First-principles data

[rev-vdW-DF2//r²SCAN+rVV10] W(110) (clean surface), reaction Hf(NO3)4 → HfN3O10* + O* + NO* (in which further bonds part too), 1.13 nm² supercell (remark: not checked against measurements; other bonds change too): energy of the adsorbed products relative to the separated reactants = -10.42 eV
[CCSD(T)//ωB97X-D3(BJ)] gas-phase dissociative ionization e⁻ + AlH2(OiPr) → AlH2 + OiPr⁺ (rearranged) + 2 e⁻ (remark: not checked against measurements): reaction threshold energy from thermochemistry at 0 K = 10.76 eV
[ωB97M-V/C-PCM//B3LYP-D4] formation of NH3 and InCl2(OH)(H2O) from H2O and InCl2(NH2)(H2O) in aqueous solution, undissociated species, c = 1 mol/L, pure H2O as implicit solvent only (remark: checked against only a few measurements): ΔG_rxn at 25 °C = 47.8 kJ mol⁻¹
[r2SCAN] Mo in Im-3m, cubic, under uniaxial compression along [100], all other stress components relaxed: ε_trans along [010] at ε_axial = −0.8% = 0.2 %, ε_trans along [010] at ε_axial = −2% = 0.5 %, ε_trans along [010] at ε_axial = −4% = 1.1 %, ε_trans along [010] at ε_axial = −6% = 1.6 %, ε_trans along [010] at ε_axial = −8% = 2.3 %, ε_trans along [010] at ε_axial = −10% = 3.4 %
[rev-vdW-DF2] reaction Al(CH3)2BrCl* + TiBr3* → Ti(CH3)Br3* + Al(CH3)BrCl* on the Al-terminated Al3Ti(110) surface (remark: the saddle is only one stage's, and another may be higher; DFT didn't follow the whole path): Al-C bond length in the transition state (breaking bond) = 2.39 Å, d_TS(C-Ti), forming bond = 3.02 Å, imaginary frequency of the transition state (magnitude, rigid slab) = 44 cm⁻¹, net Bader charge on the adsorbate in the activated complex = -1.69 e, ZPVE correction to the forward barrier height = 0.01 eV
[CCSD(T)//ωB97X-D3(BJ)] the gas-phase ion-pair formation e⁻ + CrCl2 → CrCl⁺ + Cl⁻ + e⁻ (remark: not checked against measurements): reaction threshold energy from thermochemistry at 0 K = 8.60 eV
[HSE06-D3(BJ)//r²SCAN+rVV10] Ge(100)-(2×1), with one F on each dimer atom, etch step (*Ge)GeF3 + HF(g) → *GeH + GeF4(g) (HF breaking the last Ge-Ge back bond; once the site has reacted with 2 F2), 1.28 nm² cell (remark: r2SCAN+rVV10 missed its lab check on barriers; a higher saddle may lie on the way): activation energy from the adsorbed state = 2.11 eV, ΔE_TS vs. isolated reactants = 1.59 eV
[ωB97X-D3(BJ)] transition state of the gas-phase reaction Ru(C2H5)Cp(CO)2 + SiH(OSiH3)3 → Ru(Si(OSiH3)3)Cp(CO)2 + C2H6, singlet path; second reactant: a molecular model of a hydride; surface modeled: silica: forming H–C bond length = 1.55 Å, BO_Mayer(H–C) of the forming bond = 0.28
[LAK on r²SCAN geometries] amorphous In-Ga-O with In:Ga = 1:5, Ga atom (neighbours O at 1.83, 1.83, 1.88 and 1.98 Å; nearest metal Ga at 2.81 Å; 2.06 Å from the defect) at an O vacancy (charge +1; the missing O was bonded to 1 In and 2 Ga; nearest metals Ga at 2.1 Å, In at 2.1 Å, Ga at 2.6 Å, Ga at 2.9 Å and Ga at 3.4 Å) (remark: a learned potential made the glass; it may ionize in a larger cell; this form is never the stable one in HSE06): s-orbital spin population in the atom's PAW sphere = 0.019 electrons, atomic p spin population (PAW sphere) = 0.010 electrons, net spin of d character in the atom's projector augmented-wave sphere = 0.006 electrons
[RPBE//rev-vdW-DF2] Ir(EtCp)(chd) adsorbed on Ir(111) precovered with 5.6 NH per nm², 1.61 nm² cell, chd: 1,3-cyclohexadiene (remark: the same calculation in rev-vdW-DF2 missed its lab check on clean surfaces; the layer has a lower arrangement that the search missed; the search may have missed a lower arrangement of the layer): binding energy to the surface (negative if bound) = 0.31 eV
[r²SCAN+rVV10] unmodified β-Ga2O3(010) surface, reaction Ga* + Hacnac(g) → Ga(acnac)* + H* (on O) (acnac = 4-iminopent-2-en-2-olate) at a top Ga atom (originally bonded to 3 O), 1.37 nm² surface cell (remark: not checked against measurements; the surface is metastable, as it has a lower form): ΔE_uptake of the ligand = -3.33 eV
[r²SCAN ΔSCF] amorphous InGaZnO4 cooled from the melt at 270 K/ps, In atom (with a share of the trapped electrons; neighbours O at 2.22, 2.25, 2.25, 2.28 and 2.30 Å; nearest metal Ga at 2.92 Å; 1.92 Å from the defect) at an O vacancy (charge 0; the missing O was bonded to 1 In, 1 Ga and 2 Zn; nearest metals Ga at 1.5 Å, In at 1.9 Å, Zn at 2.2 Å, Zn at 2.5 Å and In at 3.5 Å) (remark: not checked against measurements; a learned potential made the glass): ΔE_B(In 3d) with respect to the pristine-film In average = -0.13 eV